ScHfSi2 (scandium hafnium silicide) in #38 by r²SCAN with spin-orbit coupling -> average band spin splitting at the Fermi energy calculated with r2SCAN 56 meV